First-principles data

1. freestanding (011)-oriented monoclinic ZrO2 (P21/c) thin film with a thickness of 8 cation layers, O → 2 Cl substitution, 1 per 38 Å² on each side: one-shot HSE06 on r²SCAN+rVV10 orbitals and geometries (remark: this method missed its lab check; the k-mesh can miss a band edge) ionisation energy (from the bulk band edge, mean of both faces) 9.47 eV
2. freestanding (110)-oriented monoclinic HfO2 (P21/c) thin film with a thickness of 16 cation layers, before adsorption: one-shot HSE06 on r²SCAN+rVV10 orbitals and geometries (remark: this method missed its lab check; the k-mesh can miss a band edge) ionisation energy (from the bulk band edge, mean of both faces) 6.95 eV
3. a free-standing (001) film of 8 cation layers cut from monoclinic (P21/c) Hf0.5Zr0.5O2, Hf and Zr in alternate planes, bare: HSE06 on r²SCAN+rVV10 geometries (remark: not checked against measurements; the k-mesh can miss a band edge) ionisation energy (face with the higher vacuum level) 8.01 eV, ionisation energy (face with the lower vacuum level) 7.85 eV, electron affinity (face with the higher vacuum level) 3.13 eV, electron affinity (face with the lower vacuum level) 2.96 eV, calculated band gap (counting any surface states) 4.89 eV